First-principles data

Th3P4-type La3Te4, S on the Te site, 1 out of 16 by r2SCAN => substitution energy -0.65 eV
Nb2TiZr3N6 [P1], neutral Zr monovacancy (site 3 of 3), 24-atom supercell, elemental reference states by r2SCAN => formation energy 2.14 eV
trigonal InNa3Cl6 by HSE06 => unit-cell parameter a 6.955 angstrom, c-axis lattice parameter 12.53 angstrom
(110)-oriented V2Ti2ZrN5 surface [I4/mmm], t_film = 8.5 Å by r2SCAN => WF 2.77 eV
TiCoInS3 [P21/m] by PBEsol+DMFT => largest lasting magnetic moment of any d shell in the paramagnetic regime 0.697 Bohr magnetons, highest instantaneous on-site magnetic moment of the d electrons 1.552 Bohr magnetons
TlGeSbBr6 [P312], (11-20) surface, 7.1 Å film by HSE06 (remark: doubtful: the cells may differ in a second way, such as a distortion that only some of them made, so their differences needn't come from the stated change) => calculated min. direct gap 3.289 eV
(110)-oriented GaAu2Mn surface [Fm-3m], t_film = 8.9 Å by LDA (remark: doubtful: it includes the strain energy of another functional's geometry) => surface energy σ 1.23 J m-2
Ru2IrCuAl2 [P4/mmm] by TPSS => mean density of states in a window of roughly ±0.4 eV centred on EF 0.902 states/eV per atom
bct Sn [I4/mmm], (101) surface, 15.4 Å film by MVS => WF 4.13 eV; vs measured: Sn (β, tetragonal, I41/amd): work function = 4.38 eV (photoelectric)
HgSnCs2Br6 [R-3], neutral Cs monovacancy, 30-atom supercell, elemental reference states by MACE-MPA-0 (machine-learned potential) => formation energy 3.60 eV
FeTa4P [P4/mcc], Zn on the Fe site, 1 out of 4 by PBEsol => substitution energy 0.66 eV
AgCdY10 [I4/mmm] by PBEsol => ΔEf -0.09 eV per atom